| crystal | symmetry | system | functional | remark | result |
|---|---|---|---|---|---|
| ZrSnPtS6 | P3m1 | -0.5% biaxial strain in the (0001) plane | revTPSS | - | electron band mass 0.57 m₀ |
| Mg2ZrSnN4 | P2/m, No. 10 | - | r²SCAN | - | ρ 5.756 g/cc; nearest-neighbor distance averaged over all atoms 2.223 Å; lattice parameter a 5.499 Å; lattice parameter b 3.191 Å; lattice constant c 5.502 Å; lattice parameter β (conventional cell) 109.9 degrees |
| NbMn8Co3 | P3m1, No. 156 | - | vdW-DF-C09 | doubtful: it includes the strain energy of another functional's geometry | formation enthalpy 0.05 eV atom⁻¹ |
| ordered Hf0.25Zr0.25Ti0.5O2 | Cm, No. 8 | biaxially strained by -0.8% in the (001) plane | GGA-PBEsol | - | volume per atom 12.6 A^3/atom |
| In2Pd6B | Fm-3m, No. 225 | - | WC | - | density of electronic states g(E) within roughly 0.2 eV on either side of the Fermi level 0.386 states/eV per atom |
| Pb3Ti2O5F4 | I4/mmm, No. 139 | - | r²SCAN | - | volume per atom 12.9 A^3/atom |
| Co3Al2 | R-3m | - | BLYP | - | density of electronic states g(E) within roughly 0.2 eV on either side of the Fermi level 1.083 states/eV per atom; spin polarization around the Fermi energy -68.49 %; largest local spin magnetic moment μ_spin 0.854 Bohr magnetons |
| Na6PNbS8 | P-4m2, No. 115 | - | SevenNet-l3i5 (machine-learned potential) | - | lowest ω_opt(Γ) (< 0 if imaginary) 19.30 cm^-1 |